Within r2SCAN meta-GGA, orthorhombic GaGeHf (space group Cmcm, No. 63) is found to have a formation energy from the elements of -0.49 eV/atom.

orthorhombic AsKLi2(010) surface (space group Pmmn, No. 59) was studied in r²SCAN+rVV10, where its E_surf equals 0.49 J/m2.

Within strained cells' stresses (r²SCAN+rVV10), rhombohedral Al4CdSSb4 (space group R3m, No. 160) is found to have a longitudinal elastic modulus (AMSET input) of 96 GPa.

tetragonal ordered ZnTe0.5Se0.5 (space group I-42d, No. 122) was studied in r²SCAN's bands fitted to HSE06's (with spin-orbit coupling), where its HSE06 band gap of the underlying bands, including spin–orbit coupling equals 2.03 eV.

Within r²SCAN+rVV10, trigonal Al2Mg2Po5 (space group P-3m1, No. 164) is found to have an atomic volume of 32.6 Å³ per atom.

Within perturbation theory (r²SCAN), layered hexagonal MgMoN2 is found to have an ion-clamped dielectric constant passed to AMSET of 11.2.

orthorhombic P2Rb2Sn (space group Ibam, No. 72) was studied in r²SCAN+rVV10, where its κ_L along the highest-κ direction at 300 K (r2SCAN, BTE) equals 1.67 W/mK.

When CaZrO3 (Pnma) is measured, the density is 4.621 g/cm³ (perovskite type, X-ray cell volume). Within r2SCAN meta-GGA, orthorhombic calcium zirconium trioxide (space group Pnma, No. 62) is found to have a mass density of 4.62 g cm⁻³, an energy relative to competing phases of -20 meV per atom and a cohesive energy per atom of 6.84 eV/atom.

Within r²SCAN0, Sr-hardystonite (distrontium zinc disilicate) is found to have a magnetization M of 0.00 μ_B/atom.

rhombohedral GaPSZn (space group R3m, No. 160) was studied in r²SCANh, where its computed electronic band gap equals 2.83 eV.

Within r²SCAN+U, monoclinic CuMgO7V2 (space group Cc, No. 9) is found to have a mass density of 3.40 g cm⁻³ and an energy relative to competing phases of 7 meV per atom.

Within HSE06 hybrid DFT, triclinic CuF6Pt (space group P-1, No. 2) is found to have an atomic volume of 12.8 Å³ per atom.

MgCN2 (space group R-3m) (temperature: 300) was studied in r2SCAN meta-GGA, where its lattice contribution to the c-axis thermal conductivity at 300 K from Boltzmann transport theory at the r2SCAN level equals 28.25 W/mK.

Within r2SCAN meta-GGA, monoclinic GeHf2Ir (space group P2_1/m, No. 11) is found to have a compression modulus of 152 GPa.

orthorhombic AsMgPSi (space group I2_12_12_1, No. 24) was studied in AMSET without the carriers' screening of phonons (r²SCAN's bands fitted to HSE06's, with spin-orbit coupling), where its AMSET-calculated hole mobility μ_h at 900 K equals 15 cm²/(V s), its maximum p-type power factor at 900 K from AMSET equals 18.1 μW/(cm K²), its p-type Seebeck coefficient S (10¹⁹ cm⁻³, 900 K, AMSET) equals 480 μV K⁻¹, its figure of merit zT at 900 K and optimal hole doping, using an assumed value of κ_l equals 0.99, its AMSET-calculated p-type mobility at 900 K along the axis with the second-highest mobility equals 14 cm²/(V s) and its inverse hole lifetime due to polar phonons in the impurity-free crystal at 900 K equals 112.4 per ps.

As measured, MgSe (zinc blende, F-43m) has a band gap of 4.05 eV (300 K). B4 magnesium selenide was studied in TASK, where its computed electronic band gap equals 5.07 eV.

Within r2SCAN meta-GGA, tetragonal BaF5Rb4 (space group I4/m, No. 87) is found to have a current spin polarisation (positive for majority spin) of 0.00 %, a minimum plasma energy ħω_p over all directions of 0.75 eV, a largest plasma energy ħω_p along any direction of 2.05 eV, a product of bulk resistivity and electron mean free path of 107.1 10⁻¹⁶ Ω m², a resistivity × electron MFP, best axis of 46.4 10⁻¹⁶ Ω m² and a resistivity scaling figure of merit ρ_0 × λ (worst axis) of 309.9 10⁻¹⁶ Ω m².

Within r2SCAN meta-GGA, MgMoO4 (space group P-1) (no spin) is found to have a mass density of 4.69 g cm⁻³ and a cohesive energy per atom of 5.59 eV/atom.

Within isotropic Eliashberg theory in r²SCAN, D022 HfGa3 (space group I4/mmm) is found to have a superconducting T_c within the isotropic approximation to Eliashberg theory of 0.0 K.

tetragonal BaO4Ru (space group I4_1/a, No. 88) was studied in r2SCAN meta-GGA, where its compression modulus equals 64 GPa.

tetragonal BiGe2La4(110) surface (space group I-42d, No. 122) was studied in r2SCAN meta-GGA, where its E_surf equals 0.87 J/m2.

The (103) surface of CaBe2N2 (space group I4/mcm) was studied in r²SCAN+rVV10, where its E_surf equals 1.45 J/m2.

rhombohedral Br2GeY2 (space group R-3m, No. 166) was studied in r²SCAN+D4, where its elastic shear modulus equals 16 GPa and its Young's modulus E equals 39 GPa.

monoclinic AsCrO6Tl (space group C2, No. 5) was studied in r²SCAN+U (remark: the magnetic order is undecided), where its magnetization M equals 0.22 μ_B/atom.

Within Boltzmann equation in r²SCAN, MgZnPtO4 (space group P4122) (temperature: 300, grain: 20) is found to have a κ_l,avg (300 K, phonon BTE, r2SCAN) of 31.10 W/mK, a smallest principal value of the lattice thermal conductivity tensor at 300 K from the Boltzmann transport equation with r²SCAN of 29.82 W/mK, a lattice thermal conductivity anisotropy ratio κ_max/κ_min at 300 K (BTE, r2SCAN) of 1.13, a mean phonon Γ/ω at 300 K (r2SCAN BTE) of 0.72 %, a Wigner coherence term as a fraction of the total lattice thermal conductivity at 300 K (r2SCAN, Boltzmann transport) of 0.97 % and an average lattice thermal conductivity at 300 K for a grain size of 20 nm (r2SCAN) of 3.87 W/mK.

Within r2SCAN meta-GGA, rhombohedral Co6Ga3GeMn6(11-20) surface (space group R-3m, No. 166) is found to have a workfunction of 4.57 eV.

cubic AcAlPt (space group P2_13, No. 198) was studied in r2SCAN meta-GGA, where its compression modulus equals 77 GPa.

The (02-21) surface plane of rhombohedral Si5O(PO4)6 (silicon oxide phosphate) (space group R-3, No. 148) was studied in r²SCAN+rVV10 (remark: perhaps lowered by a distortion), where its E_surf equals 1.48 J/m2.

Within r2SCAN meta-GGA, hexagonal BiSc2Se (space group P-6m2, No. 187) is found to have a r2SCAN square-wire resistivity ρ (w = 8 nm, T = 300 K) of 59.1 uOhm cm.

Within r²SCAN, from the Fermi surface, hexagonal AlC3Ti4 (space group P6_3/mmc, No. 194) is found to have a mean plasma frequency of 3.02 eV.

orthorhombic ScCrO3 (scandium chromite) (space group Pnma, No. 62) (temperature: 300) was studied in r²SCAN+U (remark: without scattering by spins), where its maximum directional κ_L at 300 K from the r2SCAN+U phonon Boltzmann transport equation equals 6.67 W/mK, its average lattice thermal conductivity of the isotopically pure crystal at 300 K (BTE, r2SCAN+U) equals 5.97 W/mK, its r2SCAN+U phonon thermal conductivity in the a direction at 300 K from Boltzmann transport theory equals 6.67 W/mK, its κ_lat,b (300 K, BTE, r²SCAN+U) equals 5.78 W/mK and its c-axis lattice thermal conductivity at 300 K from the Boltzmann transport equation with r2SCAN+U equals 5.36 W/mK.

Within r2SCAN meta-GGA, orthorhombic Mn2O5Sr2(010) surface (space group Pbam, No. 55) is found to have an E_surf of 1.17 J/m2.